First-principles data

selenium (Se) (#152), substitutional bromine (Br_Se), 1-in-27 replacement
functional: PBEsol
theoretical gap between filled and empty levels: 0.000 eV